{"compound": "Cu(111) with Ag in a quarter of its top layer", "method": "RPBE", "remark": "the added element's arrangement is assumed", "work function [eV]": 4.55}
{"compound": "reaction Ru(EtCp)(dmpd)* → Ru(EtCp)* + dmpd* on Ru(0001) precovered with 10.1 H per nm²", "system": "1.59 nm² cell, dmpd: 2,4-dimethylpentadienyl", "method": "r²SCAN+rVV10//rev-vdW-DF2", "remark": "the same calculation in rev-vdW-DF2 missed its lab check on clean surfaces' barriers; the search may have missed a lower arrangement of the layer; only an estimate, as no saddle converged; the clean surface's value is doubtful; further bonds break past the saddle", "energy of the transition state less that on the clean surface, both relative to the gas [eV]": 0.08}
{"compound": "amorphous Ta2O5 with 4.7 OH per nm²", "system": "reaction O-H* + MoO2Cl2 → O-MoOCl2(OH)* at a full inhibitor layer of ethanol (bound by EtOH + OH* → C2H5O* + H2O; 4.7 per nm²), less one molecule per cell,, 1.27 nm² cell", "method": "r²SCAN+rVV10", "remark": "one patch of a glass that a learned potential made; the slab has a lower form", "reacting H-O distance at the transition state (shorter of two) [Å]": 1.01, "reacting H-O distance at the transition state (longer of two) [Å]": 1.61, "reacting Mo-O distance at the transition state [Å]": 3.06}
{"compound": "Co", "space_group": "P6_3/mmc", "system": "(0001) cleavage with Pd replacing Co atoms at the fracture plane, palladium sheet concentration 4.78/nm², equivalent to 1 in every 4 primitive planar cells, neutral supercell, split at an interlayer distance of 1.98 Å", "method": "RPBE on rescaled PBEsol geometries", "remark": "not checked against measurements", "change in the rigid work of separation per Pd atom (from the pure crystal's) [eV]": -0.49, "peak traction (in rigid separation, estimated at PBEsol's peak opening) [GPa]": 26.9, "relative change in the peak traction (from the pure crystal's, estimated at PBEsol's peak opening) [%]": -7.1}
{"compound": "elementary step Al(CH3)3Cl* + TiCl3* → Al(CH3)2Cl* + Ti(CH3)Cl3* on the Al-terminated (110) surface of γ-TiAl", "method": "r²SCAN+rVV10//rev-vdW-DF2", "remark": "the same calculation in rev-vdW-DF2 missed its lab check; the energy of spin polarization is rev-vdW-DF2's; the saddle is only one stage's, and another may be higher; DFT didn't follow the whole path; the slab's lower magnetic state isn't used", "activation barrier from the separately adsorbed reactants [eV]": 0.03}
{"compound": "surface reaction SiHF* → SiF* + H* on the Si-terminated PtSi(011) surface (axes b < a < c)", "method": "harmonic transition-state theory on r²SCAN+rVV10//rev-vdW-DF2", "remark": "the same calculation in rev-vdW-DF2 missed its lab check on barriers; the barrier may be too low, as DFT didn't follow the whole path", "log10 of the forward rate constant in s⁻¹ (200 °C)": 8.6, "log10 of the forward rate constant in s⁻¹ (300 °C)": 9.4, "log10 of the forward rate constant in s⁻¹ (400 °C)": 10.0, "log10 of the backward rate constant in s⁻¹ (300 °C, per site at unit coverages)": 4.7}
{"compound": "an N vacancy near the interface of Si3N4 on Si(111)", "system": "3.6 Å into the amorphous Si3N4 from interface 2, at a site bonded to 3 Si, Fermi level at the VBM of Si, against N2 molecules", "method": "r²SCAN", "remark": "one site in one model; not converged with the cell's size; not checked against measurements", "formation energy (charge -1) [eV]": 3.46}
{"compound": "a-Ga2O3", "system": "O atom (neighbours Ga at 1.84 Å (which has 4 O), Ga at 1.89 Å (5 O), Ga at 2.13 Å (5 O); 2.47 Å from the defect) at an O vacancy holding one H (charge -1; as H on metal; the missing O was bonded to 3 Ga; nearest metals Ga at 1.3 Å, Ga at 1.6 Å, Ga at 2.6 Å, Ga at 3.5 Å and Ga at 3.5 Å)", "method": "r²SCAN", "remark": "such values missed their lab check; a learned potential made the glass; metals trap two of the electrons, and in HSE06 such forms are almost never as stable as charge +1", "quadrupole coupling C_Q of ¹⁷O [MHz]": -2.99, "field-gradient asymmetry η": 0.87}
{"compound": "Si(100)-(2×1), with one OH and one H on each dimer, and every OH on the same side of the row", "system": "C atom (in a molecule with no bond to the surface; bonded to 3 H and C) of intact adsorbed EtOH, coverage 0.85 per nm²", "method": "HSE06 ΔSCF on r²SCAN+rVV10 geometries", "core-level C 1s binding energy (from the vacuum level of the adsorbate-free surface, calibrated to one measured line) [eV]": 289.52}
{"compound": "Pt2Al3", "space_group": "P-3m1", "system": "0.2 atomic percent excess platinum", "method": "PBEsol + transition-state theory with r²SCAN vibrations", "remark": "the same calculation in r2SCAN missed its lab check on diffusion in compounds; a lower path may exist", "Arrhenius activation energy at 300 °C of the net-transport (not tracer) diffusivity of whole formula units (in the basal plane) [eV]": 2.18, "log10 of the net-transport (not tracer) diffusivity of whole formula units in cm²/s at 100 °C (in the basal plane)": -32.6, "log10 of the net-transport (not tracer) diffusivity of whole formula units in cm²/s at 300 °C (in the basal plane)": -22.3, "log10 of the net-transport (not tracer) diffusivity of whole formula units in cm²/s at 400 °C (in the basal plane)": -19.5}
{"compound": "amorphous multicomponent oxide with In, Ga and Zn cations in a mole ratio of 1:3:2", "system": "O atom (bonded to 2 Ga and 1 Zn; 3.38 Å from the defect) at interstitial H (charge -1; as a hydroxyl; nearest metals Ga at 2.5 Å, Zn at 2.5 Å, Ga at 2.6 Å, In at 3.0 Å and Zn at 3.4 Å)", "method": "HSE06 on r²SCAN geometries", "remark": "such values missed their lab check; a learned potential made the glass; metals trap two of the electrons, and in HSE06 such forms are almost never as stable as charge +1", "quadrupole coupling C_Q of ¹⁷O [MHz]": -6.67}
{"compound": "the second transition state in the aqueous cleavage of the Si-H bond of Si(SiH3)3-H (a cluster model of silicon) by water (helped by F⁻)", "system": "3 further explicit waters, etchant at 1 mol/L, associative path; at this point: Si-H breaks and H transfer", "method": "B3LYP-D4/C-PCM", "Si-H distance (bond to the leaving group) [Å]": 1.648, "magnitude of the imaginary frequency [cm-1]": 125}
{"compound": "H_i point defect near the interface of a-HfO2 on a-SiO2", "system": "amorphous SiO2 layer, 2.3 Å away from interface 2, bonded to 1 oxygen when the charge is +1 and to 1 silicon when it is -1", "method": "HSE", "remark": "one site in one model; includes a wider rearrangement of the stack; the H stays a proton, with its electrons on the stack's own atoms; not converged with the cell's size; its depth differs with its charge; this method missed its lab check", "effective correlation energy U (charge 0) [eV]": -2.77}
{"compound": "SiO2/Si(001) (model 2)", "system": "Si atom (bonded to 1 H at 1.55 Å, 1 O at 1.73 Å and 3 Si at 2.40 to 2.52 Å; bonded to the added H; 2.0 Å into the Si from the interface) at interstitial H (charge -1; 2.5 Å into the Si from the interface) in a stack", "method": "PBEsol ΔSCF on HSE06 geometries", "remark": "atoms' shifts narrowly missed their lab check; one small model of the interface; the frozen core made Si's shifts 12% too large in test molecules", "core-level Si 2p binding-energy shift (relative to the same atom without the defect) [eV]": -0.87, "initial-state part of the Si 2p shift (relative to the same atom without the defect) [eV]": -0.86, "final-state (screening) part of the Si 2p shift (relative to the same atom without the defect) [eV]": -0.01}
{"compound": "β-phase Si3N4(0001) covered by 6.0 OH and 6.0 NH per nm²", "system": "reaction O-H* + HfCl4 → O-HfCl3* + HCl at a full inhibitor layer of (dimethylamino)trimethylsilane (bound by SiMe3(NMe2) + H* → SiC3H9* + C2H7N; 2.0 per nm²), 1.50 nm² slab cell, gas phase at 10 Pa", "method": "transition-state theory on optB88-vdW//r²SCAN+rVV10", "remark": "not checked against measurements; from a constrained structure, not a true saddle; the slab has a lower form; with estimated vibrations", "Arrhenius activation energy of the reaction from the adsorbed state (250 °C) [eV]": 1.23, "log10 of the rate constant of the reaction from the adsorbed state in s⁻¹ (250 °C)": -0.3, "log10 of the reaction probability per collision (250 °C)": -13.7}
{"compound": "cubic In2O3", "system": "N at the O position paired with N at the O position, energetically preferred configuration in each charge state", "method": "DD-r²SCAN", "remark": "not checked against measurements", "transition level above valence band (+3/+2) [eV]": 1.94, "pressure coefficient of the transition level's height above the valence band (+3/+2) [meV/GPa]": -39, "pressure coefficient of the transition level's depth below the conduction band (+3/+2) [meV/GPa]": 75}